crystal  space group  functional  remark  top zone-centre optical mode [cm-1]
hexagonal MgCsCl$_{3}$  P6$_{3}$/mmc, hexagonal  PBEsol  without LO-TO splitting  382
Al$_{2}$Ca$_{2}$Se$_{5}$  P$\bar{3}$m1, trigonal  PBEsol+D3(BJ)  without LO-TO splitting  474
ordered Cd$_{0.25}$Hg$_{0.25}$Zn$_{0.5}$Se  I$\bar{4}$, tetragonal  Stillinger-Weber (force field)  without LO-TO splitting  316
SnZnCa$_{2}$N  P4/mmm, tetragonal  PBEsol  without LO-TO splitting  670